Q: What does PBE give for Ge substituting for C in WC in Immm (under -1.5% of biaxial strain in the (110) plane, 1 in 16) (remark: doubtful: it includes the strain energy of another functional's geometry)?
A: The substitutional energy is 3.77 eV.

Q: What does PET-OMat-S (machine-learned potential) give for Ti substituting for Al in In2Ga3AlN6 in P3m1 (1 in 4)?
A: The substitutional energy is 0.00 eV.